First-principles data

compound	space group	case	functional	remark	result
ordered Hf₂Sn₀.₅Ge₀.₅	P4/mcc, tetragonal	-	PBEsol	-	DOS within ~0.4 eV of E_F 0.493 states/eV per atom
Zr₃NbC₂N₂	R3̄m, rhombohedral	-	HISS	-	DOS within ~0.4 eV of E_F 0.254 states/eV per atom
Pt4Ag5	I4/mmm	neutral Ag-on-Pt antisite, 27-atom cell	r²SCAN-L	-	DOS within ~0.4 eV of E_F 0.545 states/eV per atom
Cu₄BiP₁₀	R3m, rhombohedral	tin substitutional on bismuth, 1 of 4 replaced	SOGGA	-	DOS within ~0.4 eV of E_F 0.153 states/eV per atom
TiNb₅Mo₄Co₂	I4mm, tetragonal	-	r²SCAN+rVV10	-	DOS within ~0.4 eV of E_F 0.822 states/eV per atom; ΔH_mix relative to Ti₃Mo₂Co (P4/mmm) and Nb₃Mo₂Co (P4/mmm) -13.92 meV atom⁻¹
V5RhSi2	P-4m2	neutral Si vacancy, 32-atom cell	PBEsol	-	DOS within ~0.4 eV of E_F 0.750 states/eV per atom
Hf3Sb	P1	Bi substituting for Sb, 1 in 8	r2SCAN	-	DOS within ~0.4 eV of E_F 0.614 states/eV per atom
La5Ru2Au	Fmmm	Ni substituting for Ru, 1 in 8	r²SCAN+rVV10	-	DOS within ~0.4 eV of E_F 0.921 states/eV per atom
MnFe₂MgN	P4/mmm, tetragonal	-	optB86b-vdW+SOC	-	DOS within ~0.4 eV of E_F 1.014 states/eV per atom; highest spin magnetic moment among all atomic sites 2.904 μ_B; maximum magnitude of the site-projected orbital moment 0.038 μ_B
Mg₁₅Bi	P6̄m2, hexagonal	neutral magnesium vacancy (site 4 of 5), 32 atoms per supercell	HSE06	-	DOS within ~0.4 eV of E_F 0.370 states/eV per atom
Ta₄OsRu₃	C2, monoclinic	-	PBEsol	-	DOS within ~0.4 eV of E_F 0.718 states/eV per atom; ΔH_mix relative to TaRu (Imma) and TaOs (Imma) -4.039 meV atom⁻¹
Ni6BSi2	P31m	neutral B-on-Ni antisite (12-fold site), 27-atom cell	HSE06	-	DOS within ~0.4 eV of E_F 0.202 states/eV per atom
ordered Hf₀.₁₂₅Ti₁.₈₇₅ZnN	P3m1, trigonal	-	PBEsol	-	DOS within ~0.4 eV of E_F 0.537 states/eV per atom
Hf4SSe4Te3	P1	-	HSE06+D3(BJ)	-	DOS within ~0.4 eV of E_F 0.138 states/eV per atom
GaB2As2Sb	Cm	neutral As vacancy, 30-atom cell	HSE12s	doubtful: a label or description may not fit the structure that was computed	DOS within ~0.4 eV of E_F 0.134 states/eV per atom
YCu₆Ga₆	C2/m, monoclinic	-	PBEsol	-	DOS within ~0.4 eV of E_F 0.260 states/eV per atom
Sn7Ge4Si	P3m1	neutral Ge interstitial, 36-atom cell	PBEsol	-	DOS within ~0.4 eV of E_F 0.251 states/eV per atom
Cs₂ZnF₅	P4/mmm, tetragonal	neutral fluorine vacancy (5-fold site), 32 atoms per supercell	r²SCAN+SOC	-	DOS within ~0.4 eV of E_F 0.474 states/eV per atom
CaGa₂Sn	Pnma, orthorhombic	magnesium substitutional on tin, 1 of 8 replaced	r2SCAN	-	DOS within ~0.4 eV of E_F 0.240 states/eV per atom
TiMo₂Si₂C₅	R3m, rhombohedral	tantalum substitutional on titanium, 1 of 4 replaced	MS0	-	DOS within ~0.4 eV of E_F 0.351 states/eV per atom
CoNi₃B₄	Cm, monoclinic	-	r2SCAN	-	DOS within ~0.4 eV of E_F 0.365 states/eV per atom; ΔH_mix relative to CoB (Cmcm) and NiB (Cmcm) -1.329 meV atom⁻¹
Fe₄AlSi₃	P4/mmm, tetragonal	indium substitutional on aluminum, 1 of 4 replaced	r2SCAN	-	DOS within ~0.4 eV of E_F 0.448 states/eV per atom
Ti₄CuAl	P4/mmm, tetragonal	neutral antisite titanium on the copper sublattice, 24 atoms per supercell	vdW-DF	-	DOS within ~0.4 eV of E_F 1.072 states/eV per atom
Zr5TiN6	C2/m	neutral Zr vacancy (site 3 of 3), 36-atom cell	r2SCAN	-	DOS within ~0.4 eV of E_F 0.310 states/eV per atom
PdSe2	Pa-3	Be substituting for Pd, 1 in 16	vdW-DF3-opt2	-	DOS within ~0.4 eV of E_F 0.570 states/eV per atom
Cd₄SnS₃Te₂	Cm, monoclinic	-	optB88-vdW	-	DOS within ~0.4 eV of E_F 0.198 states/eV per atom
VWCr₂	P4/mmm, tetragonal	hafnium substitutional on tungsten, 1 of 8 replaced	r2SCAN	doubtful: the average over energy may be far from the value at the Fermi level itself, and can even change the other way	DOS within ~0.4 eV of E_F 0.687 states/eV per atom
Sc₄Ir₂PdZn	R3̄m, rhombohedral	silver substitutional on zinc, 1 of 4 replaced	PBEsol	-	DOS within ~0.4 eV of E_F 0.561 states/eV per atom
CoAl₂	P4/mmm, tetragonal	neutral interstitial nitrogen, 24 atoms per supercell	HSE06	-	DOS within ~0.4 eV of E_F 0.225 states/eV per atom
Ba5Sr4Ca4	P-1	Y substituting for Sr, 1 in 8	PBEsol	-	DOS within ~0.4 eV of E_F 1.423 states/eV per atom
Mg₂Ge (magnesium germanide)	P31m, trigonal	zinc substitutional on magnesium (4-fold site), 1 of 18 replaced	r²SCAN+rVV10	-	DOS within ~0.4 eV of E_F 0.194 states/eV per atom
BaAuAgGe₂	I4̄m2, tetragonal	-	SCAN+rVV10	-	DOS within ~0.4 eV of E_F 0.359 states/eV per atom